DFT results

Formula; Space group; System; Functional; Remark; Result
bare W(110) surface; -; O atom (bonded to Mo, and to 2 W of the surface) of intact adsorbed MoO2Cl2, coverage 0.88 per nm²; r2SCAN on r2SCAN+rVV10 geometries; "partly dissociated, with a bond stretched by over 18%; at best metastable, as a reacted form is lower"; "ground-state partial charge on O from Bader analysis -1.11 e; net Bader charge of the core-ionized oxygen atom, core-hole charge included -0.76 e; core-hole-induced increase in the adsorbate's Bader electron count (overestimates CT) 0.77"
MoCl3 adsorbed on Si-terminated hexagonal MoSi2(10-11); -; -; detailed balance with unit sticking on r2SCAN+rVV10//rev-vdW-DF2; "the same calculation in rev-vdW-DF2 missed its lab check on binding energies; the surface itself rearranges; some starts fell apart, so it may be short-lived"; "log10(k_des/s⁻¹) at 200 °C -18.6; log10(k_des/s⁻¹) at 300 °C -12.2; log10(k_des/s⁻¹) at 400 °C -7.7"
ZnMe2 adsorbed on Si(100)-(2×1), with one Cl on each dimer atom; -; coverage 0.85 per nm², reacted: split into ZnCH3Cl (with Cl from the surface, unbound) and CH3 (on Si), 1 Zn-C bond opened; rev-vdW-DF2//r2SCAN+rVV10; "not checked against measurements; other products may be lower"; reactive adsorption energy E_ads vs. gas-phase adsorbate (more negative = stronger binding) -1.02 eV
gaseous WCl5(NHMe)⁻; -; doublet, anion of: pentachloro(methylamido)tungsten; ωB97X-D3(BJ); -; "Hirshfeld charge on W 0.46 e; least positive chlorine partial atomic charge (Hirshfeld) -0.34 e; highest Hirshfeld charge on any Cl atom -0.24 e; Hirshfeld charge on the methylamido ligand -0.12 e; net Hirshfeld spin population at the W site 0.81; minimum Hirshfeld spin population on any Cl atom 0.01"
reaction CH3NH* → CH2NH* + H* on Si-terminated ZrSi2(021) (axes c < a < b); -; -; r2SCAN+rVV10//rev-vdW-DF2; the same calculation in rev-vdW-DF2 missed its lab check; activation barrier relative to the adsorbed reactant 1.50 eV
amorphous Si3N4 with 4.3 NH2 and 4.3 NH per nm²; -; "reaction [C5H7O2]* + HfCl4 → Cl* + [C5H7O2]HfCl3 at a full inhibitor layer of acetylacetone (enol) (bound by Hacac + NH2* → C5H7O2* + NH3; 3.4 per nm²), less one molecule per cell,, 1.16 nm² cell"; r2SCAN+rVV10; "an unconfirmed saddle; one patch of a glass that a learned potential made; the slab has a lower form"; "q_Bader of the reacting Si atom at the transition state 3.08 e; q_Bader of the reacting O atom at the transition state -1.31 e; q_Bader of the reacting Hf atom at the transition state 2.55 e; q_Bader of the reacting Cl atom at the transition state -0.67 e"
amorphous SiO2 surface with an OH density of 4.1 nm⁻²; -; "(1-ethyl-1,4-cyclohexadiene)(ethylbenzene)ruthenium adsorbed on a full inhibitor layer of trimethoxy(propyl)silane (bound by Si(nPr)(OMe)3 + H* → SiC5H13O2* + CH4O; 2.8 per nm²), less one molecule per cell,, 1.45 nm² cell"; transition-state theory on rev-vdW-DF2//r2SCAN+rVV10; "not checked against measurements; one patch of a glass that a learned potential made; the slab has a lower form; with estimated vibrations"; "Arrhenius activation energy of molecular desorption at 250 °C 0.78 eV; log10(k_des/s⁻¹) for molecular desorption at 150 °C 9.7; log10(k_des/s⁻¹) for molecular desorption at 250 °C 11.5; log10(k_des/s⁻¹) for molecular desorption at 350 °C 12.7"
a-InGaZnO4 (low density, 5.24 g/cc); -; "O atom (bonded to 1 In, 1 Ga and 1 Zn; 3.76 Å from the defect) at interstitial H (charge +1; as a hydroxyl; nearest metals Ga at 2.5 Å, Zn at 2.7 Å, In at 2.9 Å, Ga at 3.0 Å and In at 3.0 Å)"; r²SCAN; "not checked against measurements; a learned potential made the glass; without the cell's charged background, about 0.2 eV higher per unit of positive charge; with the core hole its sign may differ"; "initial-state O 1s core-level binding energy shift relative to the O average in the defect-free film 0.04 eV; initial-state O 1s core-level shift (CLS) from the same atom's binding energy in the pristine structure 0.02 eV"
N vacancy close to the Si3N4/Al0.25Ga0.75N interface for the two polar orientations of Al0.25Ga0.75N; -; 2.3 Å into the amorphous Si3N4 from interface 2, the N face, (000-1), of Al0.25Ga0.75N against Si3N4, at a site bonded to 3 Si; TASK; "one site in one model; includes a wider rearrangement of the stack; the defect moves or rebonds away from this site; not converged with the cell's size; the same calculation in HSE06 missed its lab check"; thermodynamic charge-state transition energy (+3/-1) from the valence band top of Al0.25Ga0.75N 2.52 eV
bilayer of α-In2Se3-type Ga2Se3 (fourfold side up) on α-In2Se3-type Ga2Se3 (fourfold side down) in AbBcA BcAaB stacking; -; sites lettered from the bottom, anions in capitals; rev-vdW-DF2; not checked against measurements; calculated band gap Eg 0.70 eV
F-terminated m-HfO2(-111) (18.3 F nm⁻²); -; reaction Hf* + 4 F* + CH4(g) → Hf vacancy + HfF3(CH3)(g) + HF(g) at a top Hf atom (originally bonded to already come out onto the surface, 6.3 Å from its site, and has 6 F), in a rebuilt form of the surface, 1.31 nm² cell; ωB97M-V//r2SCAN+rVV10; "r2SCAN+rVV10 missed its lab check on which materials etch; the surface has many rebuilt forms, and lower ones may exist; the surface is metastable, as it has a lower form"; overall ΔE per removed atom 5.15 eV
Pb4Pt; P4/nbm; r2SCAN structure; HSE; -; "resistivity–mean free path product for transport along a, constant-λ approximation 15.9 ×10⁻¹⁶ Ω m²; ρ₀λ product along c (constant mean free path approximation) 14.2 ×10⁻¹⁶ Ω m²; resistivity-mean free path product ρλ in the constant-λ approximation (from the orientationally averaged conductivity) 15.3 ×10⁻¹⁶ Ω m²"
4H-SiC; P63mc; oxygen interstitial neighboring the oxygen interstitial, in its lowest form at each charge; HSE; not checked against measurements; "minimum principal component of the elastic dipole tensor, charge state -2, Fermi level at the valence band maximum (positive for expansion) 15.9 eV; intermediate principal value of the elastic dipole tensor (positive = expansive) for charge state -2, Fermi level at the VBM 17.9 eV; P_max(q = -2, EF = E_VBM), largest eigenvalue of the elastic dipole tensor (positive = expansion) 41.2 eV"
the gas-phase dissociative ionization e⁻ + Ta(OEt)4 → Ta(OEt)3 + OEt⁺ (rearranged) + 2 e⁻; -; -; PBE0-D3(BJ)//ωB97X-D3(BJ); not checked against measurements; thermochemical onset at 0 K 10.16 eV
amorphous In-Ga-Zn oxide (In:Ga:Zn = 4:2:3); -; "In atom (bonded to 5 O; 3.21 Å from the defect) at an O vacancy holding one H (charge +1; as H on metal; the missing O was bonded to 1 In, 1 Ga and 1 Zn; nearest metals Ga at 2.0 Å, Zn at 2.0 Å, In at 2.2 Å, In at 3.2 Å and In at 3.3 Å)"; r²SCAN; "not checked against measurements; a learned potential made the glass; includes a lasting rearrangement of the glass; without the cell's charged background, about 0.2 eV higher per unit of positive charge; with the core hole its sign may differ"; "initial-state In 1s core-level binding energy shift relative to the In average in the defect-free film 0.28 eV; initial-state In 1s core-level shift (CLS) from the same atom's binding energy in the pristine structure 0.30 eV"
EtOH adsorbed on fluorinated bixbyite Y2O3(111), with 3.1 bridging F per nm²; -; coverage 0.52 per nm², intact; ωB97M-V//r2SCAN+rVV10; not checked against measurements; adsorbate binding energy Eb (more negative = stronger binding) -1.26 eV
gas-phase dissociation GeH2(iBu)⁻ → GeH(iBu)⁻ + H; -; -; ωB97M-V//ωB97X-D3(BJ); not checked against measurements; dissociation energy (T = 0 K) 3.02 eV
reaction Ru(C6H6)(tmm)* → Ru(C6H6)* + tmm* on Ru(0001); -; tmm: trimethylenemethane; r2SCAN+rVV10//rev-vdW-DF2; "the same calculation in rev-vdW-DF2 missed its lab check; the path may rise further; only an estimate, as no saddle converged"; "activation barrier relative to the adsorbed reactant 1.81 eV; energy of the activated complex relative to the reactant in the gas phase -0.29 eV"
lone Cu atom adsorbed on Rh(111) with both in-plane lattice constants expanded by 3%; -; -; GGA-PBEsol; the same calculation in r2SCAN+rVV10 missed its lab check on metal adatoms; adatom binding energy relative to the free atom (negative = bound) -3.467 eV
In-Ga-O in the amorphous phase (In:Ga at. ratio 1:2); -; "Ga atom (neighbours O at 1.80, 1.86, 1.87 and 1.87 Å; nearest metal Ga at 3.13 Å; 4.53 Å from the defect) at an O vacancy (charge +1; the missing O was bonded to 3 Ga; nearest metals Ga at 1.8 Å, Ga at 2.3 Å, Ga at 2.7 Å, Ga at 2.9 Å and Ga at 3.0 Å)"; r²SCAN; "a learned potential made the glass; it may ionize in a larger cell; this form is never the stable one in HSE06"; "local s spin magnetization inside the PAW sphere 0.006 electrons; α minus β p-electron population in the atom's PAW sphere 0.004 electrons; on-site d spin population (PAW sphere) 0.001 electrons"
amorphous Al2O3 with 7.2 OH per nm²; -; intact adsorbed SiHCl3, coverage 0.90 per nm²; r2SCAN on r2SCAN+rVV10 geometries; "one small patch, and a learned potential made the glass; the surface is metastable, as it has a lower form; at best metastable, as a reacted form is lower; a bond of the surface opens"; adsorbate-induced vacuum level shift relative to the adsorbate-free surface 0.62 eV
reaction GaFI2⁺(g) → GaI2(g) + F⁺(g); -; -; ωB97M-V//ωB97X-D3(BJ); not checked against measurements; dissociation energy (T = 0 K) 12.56 eV
splitting of chemisorbed CH2NH2 into adsorbed CHNH2 and a hydrogen adatom on Al-terminated Al3Ta(110); -; -; r2SCAN+rVV10//rev-vdW-DF2; the same calculation in rev-vdW-DF2 missed its lab check; activation barrier relative to the adsorbed reactant 1.56 eV
wurtzite GaN; P63mc; hydrogen interstitial, in its lowest form at each charge; r²SCAN; not checked against measurements; "ΔV_rel (q = -1, EF = EV) 3.8 Å^3; charge-state -1 relaxation volume, Fermi level pinned to the conduction band edge -1.9 Å^3; sensitivity of the defect formation energy to biaxial tensile strain in the (001) plane, charge state -1, electron chemical potential at the VBM -7 meV/%; slope of defect formation energy vs. tensile strain, uniaxial stress along [100], charge -1, Fermi level at the valence band edge -2 meV/%"